DFT results

Task: estimate the TPSS result for AlTiAs2 in P-4m2.
Answer: DOS near EF (about ±0.2 eV) 0.734 states/eV per atom, Fermi velocity averaged over the Fermi surface 2.114 10⁵ m/s, electron spin polarization in an energy window around EF 88.66 % and largest atomic spin magnetic moment 0.797 Bohr magnetons

Q: What does GGA-PBEsol give for Cu2ClBr in Amm2?
A: The density is 5.930 g/cc, the mean distance to the closest neighbouring atom is 2.506 Å, the length of lattice vector a is 3.450 Å, the b lattice parameter is 3.503 Å, the length of lattice vector c is 11.24 Å and the avg. 1NN shell distance (Cu site) is 2.567 Å.